Calculated properties

rev-vdW-DF2 with HSE06 band edges gives interstitial Si in Pb2ZrTiO6 (R3m) (with the pure elements as reservoirs) (remark: a lower state may be missing; not checked against measurements) a defect formation enthalpy with the Fermi energy at midgap of -0.98 eV and a ground-state defect charge for E_F − E_V = E_g/2 of 4 e.
PBEsol on rescaled r2SCAN geometries gives a pair of Ti atoms, each substituting for Al, in nickel monoaluminide (#221) (CsCl-type, supercell with 108 lattice sites) (remark: not checked against measurements; may not be converged with the k-mesh) an E_b of the most stable configuration found (E_b > 0 for attraction) of 0.040 eV.
transition-state theory on r2SCAN+rVV10 gives the reaction Al-O + H2O → Al-OH + H-O of one molecule with one Al-O bond in Al2O3 with an amorphous structure (at one 1.83 Å bond selected for low transition-state and product energies, attacked Al coordinated by 5 O, leaving O by 3 Al, Al–O–Al angles of 118° and 148° to the breaking bond) (remark: not checked against measurements; a learned potential made the glass; other bonds change too; no tunnelling or back reaction) a log10 of the attempt frequency in s⁻¹ at 25 °C, including the zero-point energy factor of 13.2, a log10 of the attempt frequency in s⁻¹ at 400 °C, including the zero-point energy factor of 13.1 and a log10 of the attempt frequency in s⁻¹ at 900 °C, including the zero-point energy factor of 13.1.
r2SCAN+rVV10//rev-vdW-DF2 predicts that solid Ga(PMe3)ClH2 (molecular crystal structure, sp. gr. P21, primitive cell containing 2 f.u.) (remark: the same calculation in rev-vdW-DF2 missed its lab check on differences between like compounds; melting and decomposition are ignored) has a log10 of the 25 °C saturation vapor pressure in Pa of -0.6, a log10 of the 75 °C saturation vapor pressure in Pa of 1.6, a log10 of the 125 °C saturation vapor pressure in Pa of 3.3 and a T_sub(P_vap = 1 Torr) of 362 K.
B3LYP-D4/C-PCM with 12 explicit outer waters gives [Y(H2O)8]3+ in water (SAPR-8, S = 0) an average Y–O_w bond distance of 2.410 Å, an average number of hydrogen bonds donated to outer-sphere water molecules of 14 and a mean number of H-bonds accepted by the solute from the outer waters of 3.5.
harmonic transition-state theory on rev-vdW-DF2 predicts that the reaction Al(acac)(CH3)2* → Al(CH3)2* + acac* on Al-terminated θ-CuAl2(001) (acac: acetylacetonate) (remark: this method missed its lab check on barriers) has a 200 °C forward rate constant, log10(k/s⁻¹) of 3.6, a 300 °C forward rate constant, log10(k/s⁻¹) of 5.2, a 400 °C forward rate constant, log10(k/s⁻¹) of 6.3 and a log10 of the reaction probability per incident gas molecule at 300 °C of 0.0.
ωB97M-V//ωB97X-D3(BJ) predicts that gaseous BH(NMe2)2 (name: bis(dimethylamino)borane) has a vertical IP of 7.85 eV.
B2GP-PLYP-D3(BJ)//ωB97X-D3(BJ) gives the gas-phase dissociation SnHBr2 → SnBr2 + H (remark: not checked against measurements) a bond cleavage energy at 0 K of 0.95 eV.
B3LYP-D4/C-PCM gives the second transition state in the aqueous cleavage of the Ti-N bond of Ti(OH)3-NH2 (a cluster model of the oxidised surface of a nitride of Ti) by H2O2 (keeping its O-O bond) (3 further explicit waters, etchant at 1 mol/L, a path on which the metal first binds the new group; at this point: H transfer) a length of the Ti–N bond to the leaving group of 2.225 Å and an imaginary frequency magnitude of 102 1/cm.
r2SCAN ΔSCF gives N on O's site next to interstitial H in MgO (Fm-3m) (charge 0, atom: N with 1 H at 1.01 Å and 6 Mg at 2.10 to 2.21 Å, part of the defect) (remark: such values missed their lab check) a N 1s XPS chemical shift vs. N on the O site (q = -1) of 2.91 eV, an initial-state component of the N 1s XPS chemical shift, referenced to nitrogen substituting for oxygen in the -1 charge state of 2.48 eV and a core-hole screening contribution to the N 1s binding-energy shift with respect to substitutional N_O with charge -1 of 0.43 eV.
r2SCAN+rVV10 gives AlCl3 adsorbed on bare cubic TaN(100), distorted (coverage 0.65 per nm², intact) (remark: this method missed its lab check; the thin slab distorts; counts from the monomer, though the vapour can be largely dimers; the surface is metastable, as it has a lower form) a binding energy to the surface (negative if bound) of -3.39 eV.
PBEsol on rescaled r2SCAN geometries predicts that a suspended (110)-oriented film, 1.71 nm in thickness, of nickel disilicide (#225) (9 monolayers, 300 K, transport along [1-10]) (remark: not checked against measurements) has a conductance per unit width in the ballistic limit (Fermi energy shifted by -0.2 eV) of 8.73 G₀/nm, a conductance per unit width in the ballistic limit (Fermi energy shifted by -0.1 eV) of 9.34 G₀/nm, a conductance per unit width in the ballistic limit (Fermi energy shifted by +0.1 eV) of 10.5 G₀/nm and a conductance per unit width in the ballistic limit (Fermi energy shifted by +0.2 eV) of 11.3 G₀/nm.